Within LDA, 27R-SiC (-1% axial strain in the [0001] direction) is found to have a calculated Eg of 1.94 eV. Experimentally, unstrained SiC (hexagonal, P63mc) has a band gap of 3.26 eV.
intermetallic PtAuAgIn (space group P4_2/mmc, #131) was studied in r²SCAN+SOC, where its enthalpy of formation equals -0.22 eV per atom.
Within r²SCAN+D3(BJ), K2PF5 (space group I4mm) (remark: doubtful) is found to have a mh* (harmonic average over directions) of 4.366 m_0.
Within HSE06, KSe4S4 (space group I-4, #82) is found to have a volume of 34.0 A^3/atom.